DFT results

diamond cubic Si, interstitial hafnium atom (Hf$_\text{i}$), net spin 3 μB at charge +1 and 2 μB at charge 0 / DD-r2SCAN (remark: the spin is unsure; such barriers missed their lab check, and real ones can be far lower) / nonradiative electron capture barrier in the Marcus approximation, charge state +1 before capture 0.28 eV / classical hole capture barrier at charge 0 from the configuration coordinate diagram 2.36 eV
low quartz (SiO$_2$), interstitial iron atom (Fe$_\text{i}$), net spin 4 μB at charge +2 and 3 μB at charge +1 / r2SCAN (remark: the carrier changes its orbital on the way; a real capture probably passes through an excited state; one vibration describes it poorly; such barriers missed their lab check, and real ones can be far lower) / nonradiative electron capture barrier in the Marcus approximation, charge state +2 before capture 1.88 eV / Marcus barrier for hole capture in charge state +1 0.50 eV
monoclinic Ga$_2$O$_3$, gallium monovacancy (VGa), on the Ga site with 4 O neighbours at a mean 1.84 Å, net spin 1 μB at charge 0 and 2 μB at charge -1, in a metastable form at charge 0 / DD-r2SCAN (remark: one charge is never the lowest (negative U); may be a broken-symmetry spin state; the host also self-traps holes; such barriers missed their lab check, and real ones can be far lower) / Marcus barrier for hole capture in charge state -1 0.04 eV
InGaZnO$_4$ [P2/m, no. 10], interstitial nitrogen atom (N$_\text{i}$), with its cations ordered, net spin 0 μB at charge +5 and 1 μB at charge +4 / HSE06 (remark: a lower electronic state was found; one charge is never the lowest (negative U); an unsure charge correction; the carrier changes its orbital on the way; such barriers missed their lab check, and real ones can be far lower) / nonradiative electron capture barrier in the Marcus approximation, charge state +5 before capture 0.18 eV / classical hole capture barrier at charge +4 from the configuration coordinate diagram 0.35 eV / Marcus barrier for hole capture in charge state +4 0.29 eV
monoclinic ZrO$_2$ [P2$_1$/c, no. 14], interstitial fluorine atom (F$_\text{i}$), net spin 2 μB at charge +1 and 1 μB at charge 0, in a metastable form at charge +1 / HISS (remark: the same atoms are lower as another defect; the carrier changes its orbital on the way; the host also self-traps holes; such barriers missed their lab check, and real ones can be far lower) / Marcus barrier for hole capture in charge state 0 0.05 eV
4H-SiC, indium atom occupying a silicon lattice site (InSi), on the hexagonal site of Si, net spin 1 μB at charge 0 and 0 μB at charge -1 / HISS (remark: such barriers missed their lab check, and real ones can be far lower) / Marcus barrier for hole capture in charge state -1 0.02 eV
hexagonal La$_2$O$_3$ [P$\bar{3}$m1, no. 164], zirconium atom occupying a lanthanum lattice site (ZrLa), net spin 1 μB at charge 0 and 0 μB at charge -1 / r2SCAN (remark: from an extrapolated curve; such barriers missed their lab check, and real ones can be far lower) / nonradiative electron capture barrier in the Marcus approximation, charge state 0 before capture 0.08 eV
hexagonal GaN, vacancy–cadmium complex (VN–CdGa), net spin 0 μB at charge +2 and 1 μB at charge +1 / HISS (remark: one charge is never the lowest (negative U); such barriers missed their lab check, and real ones can be far lower) / nonradiative electron capture barrier in the Marcus approximation, charge state +2 before capture 1.06 eV / classical hole capture barrier at charge +1 from the configuration coordinate diagram 0.02 eV / Marcus barrier for hole capture in charge state +1 0.01 eV
zinc-blende Si$_{0.5}$Ge$_{0.5}$ [F$\bar{4}$3m, no. 216], platinum atom occupying a silicon lattice site (PtSi), an ordered alloy, net spin 1 μB at charge +1 and 2 μB at charge 0 / HISS (remark: the same atoms are lower as another defect; the spin is unsure; such barriers missed their lab check, and real ones can be far lower) / nonradiative electron capture barrier in the Marcus approximation, charge state +1 before capture 1.25 eV / Marcus barrier for hole capture in charge state 0 0.16 eV
beta-Si$_3$N$_4$ [P6$_3$/m, no. 176], interstitial carbon atom (C$_\text{i}$), net spin 1 μB at charge -1 and 0 μB at charge -2, in a metastable form at charge -1 / DD-r2SCAN (remark: other motions may carry the capture; such barriers missed their lab check, and real ones can be far lower) / nonradiative electron capture barrier in the Marcus approximation, charge state -1 before capture 0.58 eV
monoclinic HfO$_2$, tungsten atom occupying a hafnium lattice site (WHf), net spin 1 μB at charge +1 and 2 μB at charge 0 / r2SCAN (remark: the host also self-traps holes; such barriers missed their lab check, and real ones can be far lower) / Marcus barrier for hole capture in charge state 0 1.00 eV
Ge-I, fluorine–vacancy complex (F$_\text{i}$–V$_\text{Ge}$), net spin 0 μB at charge +1 and 1 μB at charge 0 / HISS (remark: the carrier changes its orbital on the way; such barriers missed their lab check, and real ones can be far lower) / nonradiative electron capture barrier in the Marcus approximation, charge state +1 before capture 0.69 eV / classical hole capture barrier at charge 0 from the configuration coordinate diagram 0.00 eV / Marcus barrier for hole capture in charge state 0 0.00 eV